DFT results

orthorhombic V₄AuGa in Cmmm was studied in r2SCAN, where its field gradient Vzz (Au) equals -16.0 ×10²¹ V/m², its field gradient's asymmetry (Au) equals 0.02, its quadrupole coupling size (Au) equals 212 MHz and its highest NQR line (Au) equals 106 MHz.

La2Ni3IrP4 in P-4m2 was studied in r2SCAN, where its quadrupole coupling size (Ir) equals 258 MHz and its highest NQR line (Ir) equals 129 MHz.

Within r2SCAN, tetragonal Na₂BiF₆ in P4₂/mnm is found to have a magnetic moment of 0.00 μB per atom.

A lanthanum atom occupying a barium lattice site (LaBa) in tetragonal Ba₃Hf₂O₇ in I4/mmm (4e position (0, 0, 0.19), grown under conditions most conducive to this defect) was studied in r2SCAN with HSE06 band edges (remark: further charges may be stable), where its formation energy with Fermi level at valence band top (charge +1) equals -3.43 eV.